Simulation summary

1. Sn<sub>3</sub>PtS<sub>7</sub>Se [R3m], uniaxial strain ε = +0.5% along [0001]: DFT-PBEsol lowest optical phonon at the zone centre (negative if imaginary) 62.94 cm⁻¹
2. Mg<sub>3</sub>HgO<sub>4</sub> [Cmmm], under biaxial strain of -2.25% in the (100) plane, other dimensions fixed: DFT-PBE lowest optical phonon at the zone centre (negative if imaginary) 93.84 cm⁻¹
3. NaSr<sub>2</sub>SiI [P4mm], strained +6.75% in shear between [100] and [001]: PET-MAD-S 1.6 (machine-learned potential) lowest optical phonon at the zone centre (negative if imaginary) 41.92 cm⁻¹
4. NaGaS2 [I4/mcm]: DFT-PBEsol lowest optical phonon at the zone centre (negative if imaginary) 78.92 cm⁻¹
5. GeSnSe4, sheet: PET-OMAD-S (machine-learned potential) lowest optical phonon at the zone centre (negative if imaginary) 62.98 cm⁻¹
6. Sn4ZnSe5 [I4/mmm]: PET-OMAD-S (machine-learned potential) lowest optical phonon at the zone centre (negative if imaginary) -102.3 cm⁻¹
7. Li8HfO6 [R-3]: DFT-PBE lowest optical phonon at the zone centre (negative if imaginary) 189.7 cm⁻¹, mean electronic relative permittivity 3.332, long-wavelength refractive index (mean over directions) 1.825, birefringence (extraordinary less ordinary index) 0.026
8. WSi<sub>3</sub>O<sub>8</sub> [C2]: MACE-MPA-0 (machine-learned potential) lowest optical phonon at the zone centre (negative if imaginary) 23.78 cm⁻¹
9. Sb<sub>2</sub>Te<sub>3</sub> [R-3m], (0001) in-plane biaxial strain of -0.5%: PET-MAD-S 1.6+D3(BJ) (machine-learned potential) lowest optical phonon at the zone centre (negative if imaginary) 53.12 cm⁻¹
10. bromargyrite (AgBr), (111) in-plane biaxial strain of +0.5%: DFT-PBEsol lowest optical phonon at the zone centre (negative if imaginary) 84.61 cm⁻¹
11. Cs<sub>2</sub>SeBr<sub>6</sub> [Fm-3m], uniaxial strain ε = +2.4% along [111]: DFT-PBEsol lowest optical phonon at the zone centre (negative if imaginary) 34.33 cm⁻¹, mean electronic relative permittivity 4.407, long-wavelength refractive index (mean over directions) 2.099, birefringence (extraordinary less ordinary index) -0.044
12. Cu<sub>2</sub>PbPAs [P4mm]: PET-OMat-S (machine-learned potential) lowest optical phonon at the zone centre (negative if imaginary) 47.38 cm⁻¹